DFT results

PBE0@PBE predicts that cubic Na₃SbSe₄ [I-43m] has a calculated gap between the highest occupied and lowest unoccupied levels of 2.525 eV.
PBEsol gives a neutral Ge vacancy (next to 4 Ge) in Ge5Si [Cm] (30-atom cell) a calculated gap between the highest occupied and lowest unoccupied levels of 0.000 eV.
PBEsol predicts that Ge substituting for In in 2H-AgInO₂ (on 1 of 8 sublattice sites) has a calculated gap between the highest occupied and lowest unoccupied levels of 0.000 eV.
LDA predicts that P substituting for S (site 8 of 8) in ZrTiSn2S8 [P3m1] (12.5% P) has a calculated gap between the highest occupied and lowest unoccupied levels of 0.000 eV.